First-principles data

van der Waals heterostructure of monolayer ZrSe₂ on polar monolayer Al₂Se₃ (α-In₂Se₃ structure), 1×1 on 1×1 cells, the polar layer strained to fit, the polar layer's dipole away from ZrSe2, which lies on its sixfold side by rev-vdW-DF2 with spin-orbit coupling (remark: not checked against measurements) → valence band edge Ev of ZrSe₂ referenced to the vacuum level beneath the polar layer -3.817 eV, ΔEC (ZrSe₂ − polar layer) -0.376 eV, EC of ZrSe₂ relative to E_vac on the polar-layer side of the stack -3.581 eV